Computed values

RPBE gives the W-N pair (W_{Mo}–N_{S}) in 2H-molybdenum disulfide (2H polytype, lattice fixed to experiment, defect charge -1, point group Cs) a bond length N-W (at the defect) of 2.014 Å.